At the transition-state theory on rev-vdW-DF2//r2SCAN+rVV10 (no better than guessing on published processes) level, the initial uptake of bis(cyclopentadienyl)ruthenium after the inhibitor butylphosphonic acid (100 Pa; a full layer wherever it stays) on bare Ru(0001) vs. methylated amorphous SiO2 standing in for SiOCH, σ(Si-CH3) = 2.8 nm⁻², σ(OH) = 1.4 nm⁻² (under 10 Pa of precursor) (remark: this method missed its lab check on sticking probabilities; first steps on ideal surfaces, not a film's selectivity; one patch of a glass that a learned potential made; the slab may have a lower form; this approach missed its lab check on selectivity; uptake on Ru(0001) is rough) shows a log10(R_Ru(0001)/R_SiOCH) for uptake at 150 °C of -35.9 and a log10(R_Ru(0001)/R_SiOCH) for uptake at 250 °C of -29.1.